With HSE06, we obtain for CoCl2·6H2O [C2/m] a calculated minimum direct band gap of 4.97 eV. Calculations on CsKLi2Se2 [P4mm] with HSE06 yield a calculated minimum direct band gap of 3.29 eV, a calculated Eg (with SOC) of 3.06 eV and a calculated Eg^dir (with SOC) of 3.15 eV. With HSE06, we obtain for Au3P11 [Cm] a calculated minimum direct band gap of 1.49 eV, a calculated Eg (with SOC) of 1.06 eV and a calculated Eg^dir (with SOC) of 1.46 eV. Calculations on KHgAsCl6 [P312] with HSE06 yield a calculated minimum direct band gap of 4.05 eV, a calculated Eg (with SOC) of 3.70 eV and a calculated Eg^dir (with SOC) of 4.05 eV.